Computed values

Crystal & Symmetry & Case & Method & Remark & Substitution energy [eV] \\
\hline
A15 Ta$_3$Au & - & Zr dopant on a Ta site, 1 out of 24 & optB88-vdW & doubtful: it includes the strain energy of another functional's geometry & -0.34 \\
trigonal CsVMo$_2$O$_8$ & P$\bar{3}$, No. 147 & W dopant on a Mo site, 1 out of 6 & vdW-DF2 & doubtful: it includes the strain energy of another functional's geometry & -0.65 \\
monoclinic Sc$_6$GeSe$_2$S$_3$ & C2/m, No. 12 & Lu dopant on a Sc site (site 2 of 2), 1 out of 18 & HSE06 & doubtful: it includes the strain energy of another functional's geometry & 0.05 \\
AgAl5 & P4/mmm & Sn substituting for Al (site 1 of 3), 1 in 20 & r2SCAN+SOC & - & 0.96 \\
monazite-type CaSeO4 & P21/c & F substituting for O (site 4 of 4), 1 in 16 & HSE06 & - & -0.42 \\
monoclinic BaAu$_3$Si & P2$_1$/m, No. 11 & As dopant on a Si site, 1 out of 6 & r²SCAN & - & 0.19 \\
L10 VRh & - & Zr dopant on a vanadium site, 1 out of 16 & PET-OMAD-S (machine-learned potential) & - & -0.47 \\
beta-InSe & P6$_3$/mmc, No. 194 & Ti dopant on an In site, 1 out of 16 & LDA & doubtful: it includes the strain energy of another functional's geometry & 0.40 \\
Ni3Sb2As2 & P21/c & Ag substituting for Ni (8-fold site), 1 in 12 & LDA & doubtful: it includes the strain energy of another functional's geometry & 1.43 \\
pyrite-type SnO2 & Pa-3 & Rh substituting for Sn, 1 in 16 & LDA & doubtful: it includes the strain energy of another functional's geometry & 3.62 \\
stannite-type Cu$_2$ZnSnS$_4$ & - & Y dopant on a Sn site, 1 out of 4 & PET-OMAD-S (machine-learned potential) & - & -2.99 \\
tetragonal MgAg$_2$SnTe$_4$ & I$\bar{4}$, No. 82 & Cu dopant on an Ag site (site 2 of 2), 1 out of 8 & HSE06 & - & 0.09 \\